DFT results

With DFT (PBEsol), we obtain for MgLi2In (space group Fm-3m) a calculated density of 3.490 g/cm^3, an average nearest-neighbor distance ⟨d_NN⟩ of 2.870 Å, a cell length a of 6.628 Å and an average Li-site bond length (8 nearest neighbors) of 2.870 Å.